{"formula": "GeSb4S7", "sg": "P-3m1", "case": "neutral S vacancy (site 1 of 4), 36-atom cell, from the pure elements", "xc": "SOGGA11", "remark": "doubtful: it includes the strain energy of another functional's geometry", "defect formation energy [eV]": 1.30}
{"formula": "Mg2V2O7", "sg": "C2/c", "case": "neutral O vacancy (site 1 of 4), 44-atom cell, from the pure elements", "xc": "HSE06 hybrid DFT", "remark": "doubtful: it includes the strain energy of another functional's geometry", "defect formation energy [eV]": 4.92}
{"formula": "Ba8Sr2Ca", "sg": "P-1", "case": "neutral Ba vacancy (next to 7 Ba and 1 Sr), 33-atom cell, from the pure elements", "xc": "vdW-DF3-opt1", "remark": "doubtful: it includes the strain energy of another functional's geometry", "defect formation energy [eV]": 1.02}
{"formula": "Ru2Cu7Al3", "sg": "P3m1", "case": "neutral aluminum antisite on the ruthenium site (next to 4 Al, 9 Cu and 1 Ru), 36-atom supercell, referenced to the pure elements", "xc": "HSE06 hybrid DFT", "remark": "doubtful: it includes the strain energy of another functional's geometry", "defect formation energy [eV]": -1.30}
{"formula": "La4NiGa3", "sg": "Pmm2", "case": "neutral lanthanum antisite on the nickel site, 32-atom supercell, referenced to the pure elements", "xc": "GGA-PBEsol", "defect formation energy [eV]": 1.07}
{"formula": "Ir7Pt", "sg": "Fm-3m", "case": "neutral missing iridium atom (next to 10 Ir and 2 Pt), Ir-rich case, periodic cell with 32 atoms", "xc": "HSE06 hybrid DFT", "remark": "doubtful: it includes the strain energy of another functional's geometry", "defect formation energy [eV]": 1.41}
{"formula": "Sc4PdNi2Ag", "sg": "R-3m", "case": "neutral scandium antisite on the palladium site, 32-atom supercell, referenced to the pure elements", "xc": "MACE-MPA-0 (machine-learned potential)", "defect formation energy [eV]": 2.67}
{"formula": "ordered Ga0.375Al0.625P0.25As0.75", "sg": "R3m", "case": "neutral hydrogen interstitial defect, 48-atom supercell, referenced to the pure elements", "xc": "MS-PBEl", "remark": "doubtful: it includes the strain energy of another functional's geometry", "defect formation energy [eV]": 1.79}
{"formula": "Pd8AgZn2", "sg": "C2/m", "case": "neutral hydrogen interstitial defect, 33-atom supercell, referenced to the pure elements", "xc": "HSE06 hybrid DFT", "remark": "doubtful: it includes the strain energy of another functional's geometry", "defect formation energy [eV]": -0.18}
{"formula": "Au4GeSb3", "sg": "Pm-3m", "case": "neutral germanium antisite on the gold site (next to 6 Sb), 32-atom supercell, referenced to the pure elements", "xc": "PET-MAD-S 1.6 (machine-learned potential)", "defect formation energy [eV]": 0.35}
{"formula": "ZrNb2N3", "sg": "R32", "case": "neutral Nb vacancy (site 2 of 2), 48-atom cell, from the pure elements", "xc": "HSE06 hybrid DFT", "remark": "doubtful: it includes the strain energy of another functional's geometry", "defect formation energy [eV]": 1.28}
{"formula": "In7AlAs8", "sg": "I-4m2", "case": "neutral As-on-In antisite (site 3 of 3), 32-atom cell, from the pure elements", "xc": "GAM", "defect formation energy [eV]": 1.26}
{"formula": "TaNbMo4P6", "sg": "P-6m2", "case": "neutral Mo-on-Nb antisite, 48-atom cell, from the pure elements", "xc": "HSE06 hybrid DFT", "remark": "doubtful: it includes the strain energy of another functional's geometry", "defect formation energy [eV]": 0.83}
{"formula": "Nb2MoSe6", "sg": "P-1", "case": "neutral Nb interstitial, 36-atom cell, from the pure elements", "xc": "r2SCAN meta-GGA", "remark": "doubtful: it includes the strain energy of another functional's geometry", "defect formation energy [eV]": 0.11}
{"formula": "ordered CdSe0.5Te0.5", "sg": "P3m1", "case": "neutral missing cadmium atom (next to 1 Se and 3 Te), 36-atom supercell, referenced to the pure elements", "xc": "TM", "remark": "doubtful: it includes the strain energy of another functional's geometry", "defect formation energy [eV]": 2.37}
{"formula": "Ge3SSeTe", "sg": "P1", "case": "neutral missing germanium atom (next to 2 S, 3 Se and 1 Te), 36-atom supercell, referenced to the pure elements", "xc": "optB88-vdW", "remark": "doubtful: it includes the strain energy of another functional's geometry", "defect formation energy [eV]": 1.21}
{"formula": "In6NPAs4", "sg": "Pm", "case": "neutral missing arsenic atom (site 2 of 4), 24-atom supercell, referenced to the pure elements", "xc": "HSE06 hybrid DFT", "remark": "doubtful: it includes the strain energy of another functional's geometry", "defect formation energy [eV]": 2.45}
{"formula": "La6AlBi", "sg": "P4/mmm", "case": "neutral missing lanthanum atom (next to 4 Bi and 8 La), 32-atom supercell, referenced to the pure elements", "xc": "GGA-PBEsol", "defect formation energy [eV]": 1.32}
{"formula": "MgAuIn", "sg": "P-62m", "case": "neutral missing gold atom (next to 3 In and 6 Mg), 27-atom supercell, referenced to the pure elements", "xc": "optB88-vdW", "remark": "doubtful: it includes the strain energy of another functional's geometry", "defect formation energy [eV]": 1.19}
{"formula": "Zn4STe3", "sg": "Amm2", "case": "neutral Te-on-Zn antisite (next to 1 S and 3 Te), 32-atom cell, from the pure elements", "xc": "r2SCAN meta-GGA", "defect formation energy [eV]": 2.95}
{"formula": "Zr4GaC2", "sg": "Cmcm", "case": "neutral zirconium antisite on the gallium site, 42-atom supercell, referenced to the pure elements", "xc": "r2SCAN-L", "remark": "doubtful: it includes the strain energy of another functional's geometry", "defect formation energy [eV]": 3.31}
{"formula": "FeCo3Pt4", "sg": "I4/mmm", "case": "neutral missing platinum atom, 32-atom supercell, referenced to the pure elements", "xc": "r2SCAN meta-GGA", "defect formation energy [eV]": 2.22}
{"formula": "ScFe4Al8", "sg": "I4/mmm", "case": "neutral missing aluminum atom (14-fold site), 26-atom supercell, referenced to the pure elements", "xc": "SCAN+rVV10", "remark": "doubtful: it includes the strain energy of another functional's geometry", "defect formation energy [eV]": 2.61}
{"formula": "AuGeP2", "sg": "I-42d", "case": "neutral P vacancy, 32-atom cell, from the pure elements", "xc": "r2SCAN meta-GGA", "defect formation energy [eV]": 1.23}
{"formula": "Rb3BiF6", "sg": "R3", "case": "neutral missing fluorine atom (site 2 of 2), 30-atom supercell, referenced to the pure elements", "xc": "GGA-PBEsol", "defect formation energy [eV]": 5.12}
{"formula": "In3Ga3AsSb5", "sg": "P3m1", "case": "neutral missing indium atom (site 3 of 3), 36-atom supercell, referenced to the pure elements", "xc": "PET-OMat-S (machine-learned potential)", "defect formation energy [eV]": 1.66}
{"formula": "YIrBi", "sg": "P31m", "case": "neutral yttrium self-interstitial, 27-atom supercell, referenced to the pure elements", "xc": "r2SCAN+D3(BJ)", "defect formation energy [eV]": 2.35}
{"formula": "In2Ga4P3Sb3", "sg": "P3m1", "case": "neutral missing phosphorus atom (next to 1 Ga and 3 In), 48-atom supercell, referenced to the pure elements", "xc": "r2SCAN+rVV10", "defect formation energy [eV]": 2.68}
{"formula": "Mg3Y2", "sg": "P4/mmm", "case": "neutral missing magnesium atom (site 4 of 4), Y-rich case, periodic cell with 40 atoms", "xc": "OFR2", "remark": "doubtful: it includes the strain energy of another functional's geometry", "defect formation energy [eV]": 1.60}
{"formula": "RbBeCl3", "sg": "C2/m", "case": "neutral Cl interstitial, 30-atom cell, from the pure elements", "xc": "r2SCAN+D3(BJ)", "remark": "doubtful: it includes the strain energy of another functional's geometry", "defect formation energy [eV]": 0.86}
{"formula": "Hf5Sn4", "sg": "P63/mcm", "case": "neutral missing hafnium atom (7-fold site), Hf-rich case, periodic cell with 36 atoms", "xc": "HSE06 hybrid DFT", "remark": "doubtful: it includes the strain energy of another functional's geometry", "defect formation energy [eV]": 2.01}
{"formula": "Nb7Rh", "sg": "R-3m", "case": "neutral missing rhodium atom, Nb-rich case, periodic cell with 32 atoms", "xc": "GGA-PBEsol", "defect formation energy [eV]": 2.85}